Calculated properties

At the AMSET (r2SCAN's bands fitted to HSE06's, with spin-orbit coupling) level, GaAlO3 [R-3] (temperature: 300, bands: hse06, carriers: electrons, doping: 19) shows a Seebeck coefficient calculated with AMSET at 300 K and an electron concentration of 10¹⁹ cm⁻³ of -138 μV/K, a maximum n-type power factor at 300 K (AMSET) of 4.5 μW/(cm K²), a maximum n-type power factor along the best axis at 300 K (AMSET) of 4.6 μW/(cm K²), a best-to-worst-axis S²σ ratio at 300 K from AMSET, at the electron concentration that maximizes the best-axis S²σ of 1.0 and a peak n-type ZT at 300 K with an assumed lattice thermal conductivity of 0.13.